First-principles data

* ZnCoZr (space group Cmcm, orthorhombic): HISS volume per atom 15 A^3/atom